Computed values

Sr3CuO2(O2)2 in P21/c by r²SCAN+U+rVV10 → average volume per atom 14 Å³/atom
RbAgHfSeS2 in No. 11 by r2SCAN → heat of formation -1.4 eV/atom
Nb5Si4 in No. 62 by r2SCAN → heat of formation -0.7 eV/atom
TiGe2O6 in No. 136, (100) face by r2SCAN → E_surf 1.0 J/m2